At the DFT-PBE level, monoclinic ordered Ga0.5Sc0.5N (space group Cm) shows a ⟨d⟩ from the Sc site to its 4 NNs of 2.093 Å.
According to DFT (r2SCAN), monoclinic Sc2Al3B3N8 (space group Pm) has a ⟨d⟩ from the Sc site to its 4 NNs of 2.066 Å.
At the DFT-PBE level, monoclinic YScGa4N6 (space group Cm) shows a ⟨d⟩ from the Sc site to its 4 NNs of 2.124 Å.
At the DFT-PBEsol level, monoclinic InGa4ScN6 (space group Cm) shows a ⟨d⟩ from the Sc site to its 4 NNs of 2.070 Å.
According to DFT-PBE, monoclinic ScGa2AlO6 (space group Cm) has a ⟨d⟩ from the Sc site to its 4 NNs of 1.956 Å.
According to DFT-PBEsol, Sc3BN4 (space group Pm) has a ⟨d⟩ from the Sc site to its 4 NNs of 2.109 Å.
At the DFT-PBEsol level, monoclinic ScGa3Al4N8 (space group Pm) shows a ⟨d⟩ from the Sc site to its 4 NNs of 2.038 Å.
According to DFT-PBE, monoclinic In2GaScN4 (space group Cm) has a ⟨d⟩ from the Sc site to its 4 NNs of 2.104 Å.